First-principles data

transition-state theory on rev-vdW-DF2//r²SCAN+rVV10 (no better than guessing on published processes) predicts that the initial uptake of MoO2Cl2 after the inhibitor acetylacetone (enol) (100 Pa; a layer with a one-molecule gap in each cell wherever it stays) on a-WO₃ (4.1 OH/nm², model of W native oxide) vs. a-HfO₂ (6.7 OH/nm²) (at 10 Pa precursor) (remark: this method missed its lab check on sticking probabilities; first steps on ideal surfaces, not a film's selectivity; one patch of a glass that a learned potential made; the limits are for a further step that takes 1 s or no time; this approach missed its lab check on selectivity; uptake on HfO2 is rough; uptake on oxidised W is rough) has a lower limit of log10 of the uptake rate on oxidized W over that on HfO₂ at 250 °C of -3.1 and an upper limit of lg(R_W,ox/R_HfO₂) at T = 250 °C of -0.8.